First-principles data

1. zinc-blende GaAs (F-43m), As on Ga's site next to Te on As's site, charge 0, spin 1/2, about C3v symmetry, nucleus: As with 3 As at 2.51 Å, part of the defect and with the most spin: HSE06 (remark: the isotropic part lacks core polarization; in a test radical the isotropic part was over 25% off the all-electron value) principal ⁷⁵As hyperfine value (smallest in size) 1020 MHz, principal ⁷⁵As hyperfine value (middle in size) 1020 MHz, principal ⁷⁵As hyperfine value (largest in size) 1396 MHz